| formula | case | functional | remark | net magnetic moment (spin only) in charge state +1 [Bohr magnetons] | Hirshfeld spin population of the most spin-polarized atom, C, charge state +1 [Bohr magnetons] |
|---|---|---|---|---|---|
| C dangling bond (backed by three Si) with added OH near the interface of SiO2 on the polar faces of 4H-SiC | distance from interface 2 0.9 Å, within 4H-SiC, (000-1) C-face in contact with SiO2 | hybrid DFT (HSE06) | one site in one model | 1 | 0.18 |